CsLaSTe [#160], -1.2% biaxial strain in the (0001) plane
functional: CHGNet 0.3.0 (machine-learned potential)
energy relative to the unstrained cell: 0.895 meV/atom
mean in-plane stress, positive in tension: -0.329 GPa

Na2SiMoN4 [I-4], +4.5% biaxial strain in the (001) plane, other dimensions held
functional: PET-OMAD-S+D3(BJ) (machine-learned potential)
energy relative to the unstrained cell: 29.64 meV/atom
mean in-plane stress, positive in tension: 7.156 GPa

scheelite-type BaWO4, -2% biaxial strain in the (100) plane
functional: SevenNet-0 (machine-learned potential)
energy relative to the unstrained cell: 2.855 meV/atom
mean in-plane stress, positive in tension: -1.272 GPa

Hf4Ru3Co [Pmmm], -1% biaxial strain in the (001) plane
functional: PET-OMat-S (machine-learned potential)
energy relative to the unstrained cell: 3.395 meV/atom
mean in-plane stress, positive in tension: -3.306 GPa